Simulation summary

We ran LAK on r2SCAN geometries on an O atom (bonded to 2 In and 1 Zn; 3.42 Å from the defect) at an O vacancy holding one H (charge +1; as H on metal; the missing O was bonded to 2 In and 1 Ga; nearest metals Ga at 1.7 Å, In at 2.1 Å, Zn at 3.3 Å, In at 3.4 Å and In at 3.6 Å) in amorphous InGaZnO4 of low density (4.75 g/cm³) (remark: such values missed their lab check; a learned potential made the glass; includes a lasting rearrangement of the glass) and found that its oxygen-17 quadrupolar coupling C_Q is 4.06 MHz.